Crystal  Symmetry  Case  Functional  Remark  Result
AuBaO2(110)  C2/m  d_slab = 8.8 Å  PBEsol+D3(BJ)  doubtful: it includes the strain energy of another functional's geometry  surface energy 1.5 J/m2
CuHfP2  P4/nmm  -  r2SCAN meta-GGA  -  lattice constant a 3.569 Å; lattice constant c 9.283 Å; density 8.538 g/cm³; mean distance to the nearest neighbour 2.509 Å; shortest distance between two atoms 2.417 Å